Q: What does LAK on r2SCAN geometries give for a Ga atom (bonded to 4 O; 3.51 Å from the defect) at an O vacancy holding two H (charge 0; as two H on metals; the missing O was bonded to 2 Ga and 2 Zn; nearest metals Zn at 1.7 Å, Ga at 2.0 Å, Ga at 2.2 Å, Zn at 2.4 Å and Zn at 3.5 Å) in amorphous gallium zinc oxide with an atomic Ga:Zn ratio of 2:1 (remark: such values missed their lab check; a learned potential made the glass)?
A: The quadrupole coupling C_Q of ⁷¹Ga is -12.0 MHz.

Task: estimate the LAK on r2SCAN geometries result for a Ga atom (bonded to 5 O; to 6 O without the defect; 2.64 Å from the defect) at interstitial H (charge +1; as a hydroxyl; nearest metals Ga at 2.3 Å, Ga at 2.6 Å, Ga at 2.7 Å, Ga at 2.7 Å and Ga at 2.9 Å) in amorphous Ga$_2$O$_3$ (remark: such values missed their lab check; a learned potential made the glass).
Answer: quadrupole coupling C_Q of ⁷¹Ga -19.4 MHz

Task: estimate the LAK on r2SCAN geometries result for a Ga atom (bonded to 4 O at 1.81 to 1.85 Å) in amorphous In-Ga oxide (In:Ga = 1:5) (defect-free, quenched sample 8) (remark: such values missed their lab check; a learned potential made the glass; the sign means little, as η is near 1).
Answer: quadrupole coupling C_Q of ⁷¹Ga 6.1 MHz

Q: What does HSE06 on r2SCAN geometries give for a Ga atom (bonded to 4 O; 3.49 Å from the defect) at interstitial H (charge -1; as a hydroxyl; nearest metals Ga at 2.5 Å, Ga at 2.6 Å, In at 2.9 Å, In at 3.1 Å and Ga at 3.3 Å) in amorphous indium gallium oxide with an atomic In:Ga ratio of 1:2 (remark: such values missed their lab check; a learned potential made the glass; it may ionize in a larger cell; metals trap two of the electrons, and in HSE06 such forms are almost never as stable as charge +1)?
A: The quadrupole coupling C_Q of ⁷¹Ga is 15.2 MHz.